First-principles data

DFT-PBEsol gives a copper atom occupying a nickel lattice site (CuNi) in FeNiB2 (space group #38) (1 out of 6) a density of states N(E) averaged over approximately EF ± 0.4 eV of 0.432 states/eV per atom, a spin polarisation in the vicinity of the Fermi level of -10.63 %, a net magnetic moment of the simulation cell (spin only) of 7.508 μ_B and a largest local spin magnetic moment μ_spin of 1.301 μ_B. hybrid DFT (HSE06) gives a neutral Cu interstitial in rhombohedral Al4C3 (space group R-3m) (28-atom cell) a calculated electronic gap between occupied and empty levels of 0.000 eV.